First-principles data

zinc-blende ZnS [F-43m, no. 216], Fe at an interstitial site
functional: r2SCAN
Bader charge of the Fe atom (defect charge +3): 1.20 e
Bader charge of the Fe atom (defect charge +2): 1.00 e
Bader charge of the Fe atom (defect charge +1): 0.67 e
Bader charge of the Fe atom (defect charge 0): 0.40 e

tetragonal zirconium dioxide, Fe at an interstitial site
functional: r2SCAN
Bader charge of the Fe atom (defect charge -1): 0.48 e